Crystal	Symmetry	System	Theory	Remark	Result
Ta(NH)Cl(ads) → TaNCl(ads) + H(ads) on ε-TaN(10-11) (N termination)	-	-	rev-vdW-DF2	-	length of the breaking N-H bond in the transition state 1.30 Å; transition-state imaginary-mode wavenumber with immobile slab atoms, sign dropped 1261 cm^-1; net adsorbate charge at the transition state from Bader analysis 0.07 e; zero-point energy contribution to the forward activation barrier -0.15 eV
substitutional N on one S site with an adjacent S vacancy on the opposite side of free-standing monolayer 2H-WS2	-	-	HSE06 hybrid DFT	a lower bound, as the guest's own compounds aren't counted; not checked against measurements	E^f(q = 0) at the W-rich limit, N chemical potential set by gaseous N2 1.84 eV; E^f(q = 0) at the S-rich limit, N chemical potential set by gaseous N2 4.59 eV
reactant complex of the gas-phase oxidative addition Mo(CH2CHCH2)Cp(CO) + Si2H6 → Mo(CH2CHCH2)(SiH3)2Cp(CO)	-	total electron spin 0	PBE0-D3(BJ)//ωB97X-D3(BJ)	not checked against measurements	enthalpy relative to the separated reactants at 298 K -136.1 kJ/mol
adsorbate-free Ru (0001) facet	-	C atom (in C8H10O2Ru; bonded to 3 C and Ru; one of 2 alike) of the adsorbed product of the step Ru(dmbd)(CO)3 → Ru(dmbd)(CO)2* + CO* (dmbd = 2,3-dimethylbutadiene), adsorbed at an areal density of 0.99/nm²	r²SCAN on r²SCAN+rVV10 geometries	the product may have lower forms	ground-state Bader charge of C -0.09 e; highest minus lowest initial-state C 1s core-level shift (CLS) among like atoms 0.10 eV
Si2ON2	Cmc21, No. 36	H interstitial (H_i)	r²SCAN with HSE06 band edges	a lower state may be missing; the host's gap may be too narrow	ε(+/−) − E_v 3.81 eV; E_c − ε(+/−) 2.81 eV
near-interface N dangling bond with mixed back bonds (two Al, one Ga) for Si3N4 on polar-oriented Al0.25Ga0.75N	-	0.8 Å into the Al0.25Ga0.75N from interface 2, the N face, (000-1), of Al0.25Ga0.75N against Si3N4, total charge 0, reaction: N• + H2 → N-H + H	RPBE	one path at one site in one model; the released atom ends up bonded, not free; the H2 is bound to the site; no saddle lies above both ends; not checked against measurements	transition-state energy, E_TS, with the bare neutral dangling bond and H2 in the gas phase as the energy zero 0.78 eV
aminated monoclinic HfO2(001), with 3.8 bridging NH2 and 3.8 bridging OH per nm²	-	etch step *Hf + *OH + HI(g) → *Hf-I + H2O(g) (HI turning OH into H2O), 1.06 nm² cell	r²SCAN+rVV10	not checked against measurements; the surface is metastable, as it has a lower form	E(TS) − E(adsorbed state) 0.08 eV; energy of the TS referenced to the separated reactants -0.24 eV
gaseous BCl(PH3)	-	name: chloro(phosphine)boron	binary-encounter-Bethe (BEB) theory on Hartree-Fock orbitals with an ωB97M-V threshold	not checked against measurements; a ground state's spin is unsure	total electron ionization (EI) cross-section maximum 10.1 Å²; energy of the electron-impact ionisation cross-section maximum 63 eV
W4 cluster on Ta(110)	-	prior to any reaction with the substrate	r²SCAN+rVV10	this method missed its lab check	energy of the heaped or upright form less the flat-lying form 2.28 eV
the aqueous conversion of [Co(OH)2(H2O)4]⁺ (octahedral, singlet) to [Co(OH)2(H2O)3]⁺ (trigonal bipyramidal, quintet)	-	balanced by liquid water	r²SCAN-D4/SMD//B3LYP-D4 with no outer waters	not checked against measurements	change in standard Gibbs free energy at 25 °C -2.0 kJ/mol
gaseous GeHI2	-	name: diiodogermyl radical	ωB97M-V//ωB97X-D3(BJ)	not checked against measurements	ionisation energy (vertical) 8.39 eV; IE_ad 7.63 eV; AEA 3.27 eV
gaseous Pd(PF3)	-	name: (trifluorophosphine)palladium	ωB97X-D3(BJ)	-	Hirshfeld charge on Pd 0.17 e; sum of Hirshfeld atomic charges over the PF₃ ligand -0.17 e
near-interface O vacancy in a-Al2O3/β-Ga2O3(-201)	-	layer: amorphous Al2O3, distance from interface 2: 4.4 Å, bonded atoms: 3 Al	HISS	one site in one model; one charge is only metastable; the same calculation in HSE06 missed its lab check	ε(+1/0) − E_VBM(β-Ga2O3) 5.45 eV
La,Ge-codoped polar orthorhombic (Pca2_1) Hf0.5Zr0.5O2 with La on 12.5% and Ge on 6.25% of the cation sites and compensating vacancies on 3.12% of the O sites	-	fully relaxed Hf13Zr13La4Ge2O62 supercell, one special quasi-random structure	r2SCAN meta-GGA	not checked against measurements	Hill-averaged bulk modulus 177 GPa; VRH shear modulus 71 GPa
gas-phase reaction Si(OEt)4 → Si(OH)(OEt)3 + C2H4	-	-	ωB97M-V//PBE0-D3(BJ)	not checked against measurements	ΔrH(298 K) 58.5 kJ/mol; G(products) − G(reactants) at 298 K and 1 bar 5 kJ/mol; G(products) − G(reactants) at 500 K and 1 bar -33 kJ/mol; G(products) − G(reactants) at 700 K and 1 bar -72 kJ/mol
unsupported ultrathin film of alpha-phase Al2O3 (corundum, R-3c) consisting of 5 cation layers parallel to (11-20)	-	indexing cell: 4.8 × 4.8 × 13.0 Å, adsorbates: none	r²SCAN+rVV10	not checked against measurements	mean cation–anion bond length in cation layer 1 (numbered from the surface, average of the two faces) 1.851 Å; mean cation–anion bond length in cation layer 2 (numbered from the surface, average of the two faces) 1.900 Å; mean cation–anion bond length in cation layer 3 (numbered from the surface, average of the two faces) 1.899 Å